First-principles data

formula & symmetry & case & method & volume [Å³/atom] \\
\hline
Nb4V2Si5 & Ibam & - & DFT-PBE & 15 \\
KLiNb2O6 & R3m & R3m order with 20% unlike pairs & DFT-PBE & 15 \\
monoclinic copper bismuth chromium oxide Cu2Bi2Cr2O9 & P21/c, monoclinic & - & PBE+U & 15 \\
orthorhombic Fe-Co compound Fe3Co & Cmmm, orthorhombic & - & EAM (force field) & 12 \\